Calculated properties

Crystal & Space group & Method & Remark & Result \\
\hline
cesium sodium titanium phosphide Cs3Na2TiP3 & No. 64 & r2SCAN+rVV10 & - & cell volume per atom 29.9 A^3/atom \\
rubidium lanthanum uranium sulfide RbLaUS4 & No. 74 & r2SCAN+rVV10 & - & CBM effective mass 5.30 m0 \\
C24H10Br2F8N4 & P-1 & r2SCAN+rVV10 shifted to the HSE06 gap & - & index of refraction at 589 nm for light polarized 36° from the c-axis 1.50; principal refractive index at 589 nm (40° from a) 1.93; n(589 nm) at 49° from the b axis 2.78 \\
rubidium lanthanum actinium telluride Rb4La3AcTe8 & No. 166 & r2SCAN+rVV10 & - & average Bader volume per Rb atom 30.3 Å^3; average Bader volume per La atom 24.1 Å^3; average Bader volume per Ac atom 27.5 Å^3; average Bader volume per Te atom 54.5 Å^3 \\
C4H8ClN & No. 14 & r2SCAN+rVV10 & - & average Bader volume per C atom 12.9 Å^3; average Bader volume per H atom 5.1 Å^3; average Bader volume per N atom 13.1 Å^3; average Bader volume per Cl atom 34.2 Å^3 \\
Li2TlBi3S6 & C2/m & r2SCAN shifted to the HSE06 gap+SOC & - & long-wavelength refractive index 3.56; clamped-ion dielectric permittivity ε(∞) 12.7; n(589 nm) 3.96; optical birefringence (λ → ∞) 0.409; birefringence at 589 nm 0.561; direct absorption onset at α = 1 μm⁻¹ 0.63 eV \\
C6H10O6 & No. 5 & r2SCAN+rVV10 & - & elastic tensor component C11 102 GPa; elastic tensor component C12 6.1 GPa; elastic tensor component C13 0.8 GPa; elastic tensor component C22 22.0 GPa; elastic tensor component C23 12.2 GPa; elastic tensor component C33 24.9 GPa \\
calcium scandium antimonide CaScSb & No. 139 & r2SCAN+rVV10 & - & cell volume per atom 27.4 A^3/atom \\
barium tin phosphide Ba8Sn2P & No. 12 & r²SCAN & - & Fermi-level density of states g(EF) in the presence of SOC 0.39 per eV per atom \\
InNbO4 & Cmmm & r²SCAN & - & average net Bader charge per In atom 2.04 e; average net Bader charge per Nb atom 2.90 e; average net Bader charge per O atom -1.24 e \\
Tutton salt Cs2Co(SO4)2·6H2O & - & r2SCAN+U & - & elastic shear modulus 9.6 GPa; Young's modulus 25.7 GPa; Poisson coefficient 0.34; density 2.87 g cm⁻³; bulk modulus (K) 27.1 GPa; universal elastic anisotropy (AU) 0.91 \\
In2AlCrS6 & C2/c & r²SCAN & - & cell volume per atom 20.9 A^3/atom \\
Ba-Zn-Sn compound BaZnSn & No. 194 & r²SCAN & - & cell volume per atom 31.7 A^3/atom \\
Sr-Zn-Ga compound Sr3Zn3Ga8 & No. 12 & r²SCAN & - & interband contribution to ε2 at 0.5 eV 94; interband contribution to ε2 at 0.75 eV 55; interband contribution to ε2 at 1 eV 42; interband contribution to ε2 at 1.25 eV 39; interband contribution to ε2 at 1.5 eV 34; interband contribution to ε2 at 2 eV 21 \\
elpasolite Cs2NaLuCl6 & - & r2SCAN+rVV10 & - & bulk modulus B 25 GPa \\
RbK2GdCr2O8 & No. 5 & r2SCAN+U & - & mh at 3° to the (100) plane normal 3.2 m0; b-axis hole effective mass 6.0 m0; effective mass of holes at 3° to the c-axis 25 m0 \\
vanadium germanide V5Ge & No. 65 & r²SCAN & - & bulk modulus B 168 GPa \\
barium strontium tungsten oxide Ba2SrWO6 & No. 148 & r²SCAN & - & conduction-band density-of-states effective mass 2.1 m0; conduction-band effective DOS at 300 K 7.6e+19 per cm³; energy difference between the first and second conduction bands 0.78 eV; mh* 4.8 m0; effective hole mass for density of states calculations 18 m0; effective valence band density of states (300 K) 1.9e+21 per cm³ \\
PrCo(CN)6 & No. 194 & r²SCAN & - & conduction-band density-of-states effective mass 1.6 m0; conduction-band effective DOS at 300 K 4.9e+19 per cm³; energy difference between the first and second conduction bands 0.07 eV; mh* 5.5 m0; effective hole mass for density of states calculations 10 m0; effective valence band density of states (300 K) 8.4e+20 per cm³ \\
Sc2Mg2Ag & I4/mmm & r²SCAN & - & occupation n_3d per Sc atom 2.0; occupied Sc 3d band centre relative to EF -1.39 eV; occupation n_4d per Ag atom 9.7; occupied Ag 4d band centre relative to EF -5.52 eV \\
barium magnesium silicide Ba2Mg6Si3 & No. 189 & r²SCAN & - & bulk modulus B 43 GPa \\
Ag-Al compound AgAl7 & No. 166 & r²SCAN & metallic, and in good metals electrons carry most of the heat & B/G 2.28; longitudinal speed of sound 6.32 km/s; shear-wave speed cs 3.32 km/s; average elastic wave velocity vm 3.71 km/s; θD 438 K; κ_min 1.1 W/(m·K) \\
Ag2BiGeS4 & No. 31 & r2SCAN+rVV10 & - & occupation n_4d per Ag atom 9.8; occupied Ag 4d band centre relative to EF -4.54 eV; occupation n_6s per Bi atom 1.9; occupied Bi 6s band centre relative to EF -11.34 eV; occupation n_6p per Bi atom 2.5; occupied Bi 6p band centre relative to EF -3.91 eV \\
Sc-Ni compound Sc3Ni2 & No. 164 & r²SCAN & - & ε1 at 633 nm 0.71; imaginary part of the relative permittivity at 633 nm 14 \\